DFT results

F2O6P2Ti (P-3m1, no. 164), +1.5% biaxial (0001) strain at constant perpendicular cell length
functional: rVV10
strain energy: 4.692 meV/atom
average of the two in-plane principal stresses (tension taken as positive): 3.744 GPa

FeLaSr (Cmcm, no. 63)
functional: HSE06
remark: doubtful: it relaxed to a cell whose proportions differ from the given one's by over 8%; without LO-TO splitting
highest Γ-point phonon frequency: 188 1/cm